compound & symmetry & functional & remark & result & measured \\
\hline
Au$_{2}$Al & Pnma & MS-B86bl & doubtful: it includes the strain energy of another functional's geometry & energy of formation -0.43 eV per atom & Au2Al (phase not stated): formation enthalpy -25 kcal/mol, or -0.361 eV/atom (298 K) \\
MgLaRu$_{2}$Ge$_{2}$ & P4mm & r²SCAN+SOC & - & density of states within about 0.4 eV of the Fermi level 0.391 states/eV per atom & - \\